Simulation summary

At the DFT-r2SCAN level, CdCu$_2$GeSeTe$_3$ in Cm, monoclinic ((001)-plane biaxial strain: -0.75%) (remark: without LO-TO splitting) shows an ω$_{max}$(Γ) of 236 cm⁻¹.
According to DFT-r2SCAN, InGaAl2O6 in R-3 (+1% uniaxial strain along [0001]) (remark: without LO-TO splitting) has an ω$_{max}$(Γ) of 706 cm⁻¹.
According to PET-MAD-S 1.6+D3(BJ) (machine-learned potential), Ga$_2$CuAsS$_2$ in I$\bar{4}$m2, tetragonal (remark: without LO-TO splitting) has an ω$_{max}$(Γ) of 342 cm⁻¹.
According to DFT-PBEsol, BeCdZn2O4 in R3m (remark: without LO-TO splitting) has an ω$_{max}$(Γ) of 919 cm⁻¹.